## GaIn4Mg4 (Cm)
LDA results
remark: doubtful: it includes the strain energy of another functional's geometry
mixing enthalpy with respect to I4/mmm Mg8Ga and I4/mmm In8Ga: -87.49 meV atom⁻¹